First-principles data

## hexagonal Co2NiCu (space group P-6m2)
DFT-LDA results
average DOS within approximately ±0.2 eV of the Fermi level: 0.962 states/eV per atom
average band velocity magnitude at EF: 3.085 10⁵ m/s
spin polarisation near the Fermi level: -66.45 %
maximum spin magnetic moment on a single atom: 1.717 μ_B

## rhombohedral Mg2Hg2TeSe3 (space group R3m)
GGA-PBE results
volume per atom: 31.2 Å³/atom